{"compound": "gaseous Rh(OAc)⁺", "system": "doublet, cation of: (acetato)rhodium", "method": "ωB97M-V//ωB97X-D3(BJ)", "Eel(quartet) − Eel(doublet) [eV]": 0.46}